DFT results

cobalt uranium iodide (CoUI6) (P-1, no. 2) was studied in r2SCAN+U+rVV10, where its computed electronic band gap equals 0.9 eV.

Within DFT-r2SCAN, CaAu2GaAl (P4/nmm) is found to have an average Bader charge of Ca of 1.45 e, an average Bader charge of Au of -1.75 e, an average Bader charge of Ga of 0.32 e and an average Bader charge of Al of 1.72 e.

the Pt-Ag-Zn compound Pt5Ag2Zn (I4/mmm, no. 139) was studied in DFT-r2SCAN, where its V_zz(Ag) equals -2.58 ×10²¹ V/m², its electric field gradient asymmetry η at the silver nucleus equals 0.00, its V_zz(Zn) equals -1.19 ×10²¹ V/m², its electric field gradient asymmetry η at the zinc nucleus equals 0.00, its magnitude of C_Q(Zn) equals 3.50 MHz and its highest-frequency Zn NQR line equals 1.05 MHz.

Within DFT-r2SCAN, Ac3O4I (P4/mmm, no. 123) is found to have an energy separation ΔE to the next valence band of 0.02 eV.

iridium platinum zinc silicide (IrPtZn4Si2) (P-6m2, no. 187) was studied in DFT-r2SCAN, where its DOS at E_F with SOC equals 0.14 per eV per atom and its E_coh with spin-orbit coupling equals 3.75 eV per atom.

Within DFT-r2SCAN, Ta2CuAu (P4mm) is found to have an unscreened Drude ħω_p of 6.17 eV, a smallest eigenvalue of the unscreened plasma frequency tensor of 4.97 eV, a lowest plasmon excitation energy of 16.12 eV, a plasmonic quality factor −ε_1/ε_2 at 633 nm of 0.09, a solar absorptance of an opaque sample of 37 % and a luminous transmittance T_lum for a 10 nm thin film of 20 %.

the Ir-Pd-Pt compound IrPd4Pt4 (I4/mmm, no. 139) was studied in DFT-r2SCAN, where its mean combined spin moment of each Ir atom and the polarization it induces equals 0.88 μ_B, its mean combined spin moment of each Pd atom and the polarization it induces equals 0.40 μ_B and its mean combined spin moment of each Pt atom and the polarization it induces equals 0.37 μ_B.

calcium nitride (CaN) (C2/m, no. 12) was studied in DFT-r2SCAN, where its electron effective mass m* equals 1.40 m₀.

the Ca-Mg-Zn compound Ca2Mg6Zn (C2/m, no. 12) was studied in DFT-r2SCAN, where its magnitude of C_Q(Zn) equals 5.78 MHz and its highest-frequency Zn NQR line equals 1.63 MHz.

barium mercury oxide (Ba2HgO3) (R-3m, no. 166) was studied in DFT-r2SCAN, where its volume per atom equals 23 Å³ per atom.

Within DFT-r2SCAN, the Ta-Co-Ga compound TaCo6Ga5 (Cmmm, no. 65) is found to have a mean Bader basin volume V_Bader of Ta of 12.9 Å^3, a mean Bader basin volume V_Bader of Co of 12.3 Å^3 and a mean Bader basin volume V_Bader of Ga of 11.9 Å^3.

Within DFT-r2SCAN, dysprosium iridium germanide (DyIrGe) (Pnma, no. 62) is found to have an unscreened Drude ħω_p of 2.79 eV, a smallest eigenvalue of the unscreened plasma frequency tensor of 2.31 eV, a lowest plasmon excitation energy of 17.45 eV, a solar absorptance of an opaque sample of 53 %, a luminous transmittance T_lum for a 10 nm thin film of 31 % and a spectral width of the hyperbolic regime of 0.00 eV.

Within DFT-r2SCAN, lithium neodymium selenide (Li3NdSe3) (R-3, no. 148) is found to have a formation energy from the elements of -1.7 eV per atom.

Within r2SCAN with spin–orbit coupling, francium calcium phosphide (FrCaP) (P4/nmm, no. 129) is found to have a r2SCAN gap with SOC of 1.84 eV.

Within DFT-r2SCAN, lanthanum rhodium silicide (LaRhSi) (Pnma, no. 62) is found to have a L* of 75, a redness (a*) of -3, a colour coordinate b* of -2 and a CIELAB chroma C* of 4.

strontium palladium copper germanide (Sr2Pd3CuGe4) (P-4m2, no. 115) was studied in DFT-r2SCAN, where its formation energy from the elements equals -0.6 eV per atom.